Calculated properties

Formula	Space group	System	Method	Remark	Site spin magnetisation (Voronoi-cell integration) [electrons]
monoclinic HfO2	P21/c	Mg on Hf's site next to Nb on Hf's site, charge 0, spin 1/2, about C1 symmetry, nucleus: Hf with 7 O at 2.06 to 2.23 Å, 2.23 Å from the atom with the most spin	r2SCAN on HSE06 geometries	this charge is never the stable one	-0.012